Computed values

We ran HSE06 + SOC on an AlN/Al0.125Ga0.875N heterostructure, coherently strained to (0001)-oriented Al0.125Ga0.875N and found that its CBM of Al0.125Ga0.875N relative to AlN is -1.22 eV, its calculated energy gap of AlN is 5.15 eV and its calculated energy gap of Al0.125Ga0.875N is 3.49 eV.

We ran r2SCAN+rVV10 on the Sc2O3(110) (bixbyite structure)/Cu(111) interface (remark: this method failed a lab check: a work of adhesion's change between two substrates) and found that its separation work is 1.03 J/m^2, its work of adhesion Wad (at most 2γ_metal) is 1.03 J/m^2 and its contact angle (CA) is 116 deg.

When the YAlO3(001) (orthorhombic perovskite structure)/Sb(0001) interface is calculated with r2SCAN+rVV10 with HSE06 band edges, the n-type SBH is 3.93 eV.

When Cmcm YSi(001) on P4mm BaTiO3(100) is calculated with r2SCAN+rVV10 with HSE06 band edges (remark: this method failed a lab check: a barrier's change between two metals on one substrate), the n-type SBH is 0.0603 eV and the p-type SBH is 3.22 eV.

When monoclinic Ta2O5(100) grown on hexagonal WSe2(0001) is calculated with r2SCAN+rVV10 with HSE06 band edges, the VBM of Ta2O5 relative to WSe2 is -3.30 eV and the CBM of Ta2O5 relative to WSe2 is -0.0276 eV.

When an orthorhombic Ti6Ge5(010)/fcc Cu(100) junction is calculated with r2SCAN+rVV10, the ideal work of separation (W_sep) is 2.91 J/m^2, the closest atomic contact across the interface is 2.44 angstrom and the contact potential difference Φ(Ti6Ge5) − Φ(Cu) is -0.611 eV.

When Fm-3m Pt(100) on Pnnm RuAs2(101) is calculated with r2SCAN+rVV10 with HSE06 band edges (remark: this method failed a lab check: a barrier's change between two metals on one substrate), the n-type SBH is 0.485 eV and the p-type SBH is 0.513 eV.

When a rhombohedral Al2O3(01-12)/tetragonal SrMoO4(101) junction is calculated with r2SCAN+rVV10, the ideal work of separation (W_sep) is 1.02 J/m^2, the closest atomic contact across the interface is 1.92 angstrom and the interface dipole is 2.48 eV.